Calculated properties

[r²SCAN] (0 0 1)-oriented ScZr₂P surface (Cmcm, orthorhombic), 12.5 Å thin film: average distance from each atom to its closest neighbor = 2.668 angstrom, extent of the slab's atomic coordinates along the surface normal = 11.57 angstrom, minimum interatomic distance = 2.584 angstrom
[GGA-PBEsol] Sc₂RuIr, film, in (110) orientation,, approx. thickness 9 Å, Ag instead of the outermost Ir: average distance from each atom to its closest neighbor = 2.706 angstrom, vertical height h between the lowest and highest atoms = 6.799 angstrom, first-neighbor distance from a substitutional site to the film's host atoms = 2.805 angstrom
[r²SCAN] (0 1 0)-oriented Sn₃Si₆C surface (Imm2, orthorhombic), 5.9 Å thin film: average distance from each atom to its closest neighbor = 2.318 angstrom, extent of the slab's atomic coordinates along the surface normal = 4.808 angstrom, minimum interatomic distance = 1.962 angstrom
[r²SCAN] (1 1 0)-oriented Cr₈Co surface (I4/mmm, tetragonal), 11.9 Å thin film (remark: doubtful): average distance from each atom to its closest neighbor = 2.417 angstrom, extent of the slab's atomic coordinates along the surface normal = 10.32 angstrom, minimum interatomic distance = 2.388 angstrom
[r²SCAN] (1 1 0)-oriented V₂Rh₃ surface (Immm, orthorhombic), 8.6 Å thin film: average distance from each atom to its closest neighbor = 2.471 angstrom, extent of the slab's atomic coordinates along the surface normal = 6.467 angstrom, minimum interatomic distance = 2.451 angstrom
[GGA-PBEsol] HfTiMnRh, film, in (110) orientation,, approx. thickness 9 Å, Co instead of the outermost Mn: average distance from each atom to its closest neighbor = 2.511 angstrom, vertical height h between the lowest and highest atoms = 6.814 angstrom, first-neighbor distance from a substitutional site to the film's host atoms = 2.376 angstrom
[r²SCAN] CuGaSn (R-3m), (10-11) surface, 11.0 Å film: average distance from each atom to its closest neighbor = 2.523 angstrom, extent of the slab's atomic coordinates along the surface normal = 10.08 angstrom, minimum interatomic distance = 2.448 angstrom
[r²SCAN] (1 1 0)-oriented Zr₄N surface (Cmce, orthorhombic), 5.6 Å thin film: average distance from each atom to its closest neighbor = 2.172 angstrom, extent of the slab's atomic coordinates along the surface normal = 3.626 angstrom, minimum interatomic distance = 2.088 angstrom
[r²SCAN+rVV10] RuI3 (R-3), sheet, 1 layer: average distance from each atom to its closest neighbor = 2.669 angstrom, vertical height h between the lowest and highest atoms = 3.050 angstrom, lattice parameter a = 6.835 angstrom
[r²SCAN] (1 0 0)-oriented Hf₄CN surface (I4₁md, tetragonal), 11.3 Å thin film: average distance from each atom to its closest neighbor = 2.212 angstrom, extent of the slab's atomic coordinates along the surface normal = 10.38 angstrom, minimum interatomic distance = 2.141 angstrom
[HSE] (0 1 0)-oriented LiMnF₄ surface (P2₁/c, monoclinic), 7.0 Å thin film: average distance from each atom to its closest neighbor = 1.845 angstrom, extent of the slab's atomic coordinates along the surface normal = 6.640 angstrom, minimum interatomic distance = 1.809 angstrom
[r²SCAN] Mg2Pd3Sb (P-3m1), (10-10) surface, 7.8 Å film: average distance from each atom to its closest neighbor = 2.652 angstrom, extent of the slab's atomic coordinates along the surface normal = 6.580 angstrom, minimum interatomic distance = 2.531 angstrom
[GGA-PBEsol] Hf2V2C3 (C2/m), (001) surface, 10.0 Å film: average distance from each atom to its closest neighbor = 2.038 angstrom, extent of the slab's atomic coordinates along the surface normal = 8.225 angstrom, minimum interatomic distance = 1.903 angstrom
[GGA-PBEsol] BaUTe4 (C2/m), (100) surface, 6.1 Å film: average distance from each atom to its closest neighbor = 3.010 angstrom, extent of the slab's atomic coordinates along the surface normal = 3.684 angstrom, minimum interatomic distance = 2.821 angstrom
[HSE] (112̄0)-oriented LuTlS₂ surface (R3̄m, rhombohedral), 5.8 Å thin film: average distance from each atom to its closest neighbor = 2.746 angstrom, extent of the slab's atomic coordinates along the surface normal = 4.351 angstrom, minimum interatomic distance = 2.544 angstrom
[r²SCAN] (1 0 0)-oriented Hg₄ZnSe₂Te₃ surface (Imm2, orthorhombic), 8.9 Å thin film: average distance from each atom to its closest neighbor = 2.641 angstrom, extent of the slab's atomic coordinates along the surface normal = 7.763 angstrom, minimum interatomic distance = 2.405 angstrom
[r²SCAN] Ta2Cr (I4/mmm), (001) surface, 9.7 Å film: average distance from each atom to its closest neighbor = 2.625 angstrom, extent of the slab's atomic coordinates along the surface normal = 7.705 angstrom, minimum interatomic distance = 2.594 angstrom
[r²SCAN] (0001)-oriented Au₃Cu₃Ga surface (P6₃/m, hexagonal), 4.5 Å thin film: average distance from each atom to its closest neighbor = 2.610 angstrom, extent of the slab's atomic coordinates along the surface normal = 2.536 angstrom, minimum interatomic distance = 2.575 angstrom
[r²SCAN] CoPtNi2Si5 (P3m1), (11-20) surface, 7.5 Å film: average distance from each atom to its closest neighbor = 2.277 angstrom, extent of the slab's atomic coordinates along the surface normal = 6.080 angstrom, minimum interatomic distance = 2.150 angstrom
[r²SCAN] (0 0 1)-oriented Zr₄Al surface (I4/m, tetragonal), 8.5 Å thin film: average distance from each atom to its closest neighbor = 2.950 angstrom, extent of the slab's atomic coordinates along the surface normal = 6.379 angstrom, minimum interatomic distance = 2.927 angstrom
[r²SCAN] (0 1 0)-oriented ScMoB₂ surface (Amm2, orthorhombic), 8.1 Å thin film: average distance from each atom to its closest neighbor = 2.052 angstrom, extent of the slab's atomic coordinates along the surface normal = 6.774 angstrom, minimum interatomic distance = 1.734 angstrom
[r²SCAN] (0 0 1)-oriented Ti₃Zn₂N surface (P4₁32, cubic), 5.1 Å thin film: average distance from each atom to its closest neighbor = 2.138 angstrom, extent of the slab's atomic coordinates along the surface normal = 4.478 angstrom, minimum interatomic distance = 1.853 angstrom
[GGA-PBEsol] UGeTe (I4/mmm), (100) surface, 4.1 Å film: average distance from each atom to its closest neighbor = 2.835 angstrom, extent of the slab's atomic coordinates along the surface normal = 3.693 angstrom, minimum interatomic distance = 2.682 angstrom
[r²SCAN] (1 0 1)-oriented Ir₄Cu surface (I4/m, tetragonal), 9.6 Å thin film: average distance from each atom to its closest neighbor = 2.568 angstrom, extent of the slab's atomic coordinates along the surface normal = 8.601 angstrom, minimum interatomic distance = 2.490 angstrom